Computed values

We ran PBEsol on Cu2ScSi2Y [Imm2] (remark: doubtful: the cell and its end members may not have kept one structure) and found that its ΔH_mix relative to YCuSi (P63/mmc) and ScCuSi (P63/mmc) is 25 meV atom⁻¹.